Tl$_2$VCl$_3$F [No. 71] by r2SCAN+U+rVV10 → volume per atom 23.9 Å3/atom
Ba$_8$Rh$_2$Pt [No. 12] by r2SCAN+rVV10 → volume per atom 46.3 Å3/atom
C16H14N2O4S [P-1] by r2SCAN+rVV10 → volume per atom 9.7 Å3/atom
K$_2$TlCrCl$_6$ [No. 14] by r2SCAN+U+rVV10 → volume per atom 27.4 Å3/atom
Al$_{10}$Si$_2$O$_{19}$ [No. 6] by r²SCAN → volume per atom 11.1 Å3/atom
LaAmO$_4$ [No. 166] by r²SCAN → volume per atom 13.9 Å3/atom
BaCaMgTe3 [Cmcm] by r2SCAN+rVV10 → volume per atom 34.1 Å3/atom
WNi$_{14}$Al [No. 123] by r²SCAN → volume per atom 10.9 Å3/atom
NiTeF2 [R-3m] by r2SCAN+U+rVV10 → volume per atom 18.6 Å3/atom
TiWCrMn [No. 216] by r²SCAN → volume per atom 13.4 Å3/atom
La$_5$SbSe$_4$ [No. 139] by r2SCAN+rVV10 → volume per atom 29.5 Å3/atom
Gd$_2$Ti$_2$O$_5$Te$_2$ [No. 139] by r2SCAN+rVV10 → volume per atom 18.0 Å3/atom